[r²SCAN+D4] CdCl2-type cadmium(II) bromide [R-3m, rhombohedral], 2D slab, 2 layers: calculated minimum direct energy gap = 3.688 eV [observed: bulk CdBr2 (R-3m): band gap = 4.5 eV]